MgZr in P4/nmm, (100) surface, 9.2 Å film / r²SCAN / work function: 3.39 eV